r2SCAN predicts that a Zn atom (bonded to 4 O; 2.97 Å from the defect) at interstitial H (charge +1; as a hydroxyl; nearest metals Zn at 2.4 Å, Zn at 2.5 Å, In at 2.7 Å, In at 2.7 Å and Zn at 3.0 Å) in amorphous In-Zn mixed oxide with a molar In-to-Zn ratio of 1:2 (remark: such values missed their lab check; a learned potential made the glass; the sign means little, as η is near 1) has a quadrupole coupling C_Q of ⁶⁷Zn of -21.9 MHz and a field-gradient asymmetry η of 0.95.

r2SCAN predicts that the 11 non-hydroxyl O atoms (those within 4 Å of the defect) at interstitial H (charge +1; as a hydroxyl; nearest metals Ga at 2.5 Å, Zn at 2.6 Å, Zn at 2.9 Å, Zn at 2.9 Å and Zn at 3.0 Å) in amorphous Ga-Zn oxide (Ga:Zn = 1:5) (remark: not checked against measurements; a learned potential made the glass; without the cell's charged background, about 0.2 eV higher per unit of positive charge) has a mean initial-state O 1s binding-energy shift (relative to the same atoms without the defect) of 0.16 eV.